Simulation summary

At the PET-MAD-S 1.6 (machine-learned potential) level, In4CN3 in Pm-3m shows an atomic volume of 12.9 Å3/atom.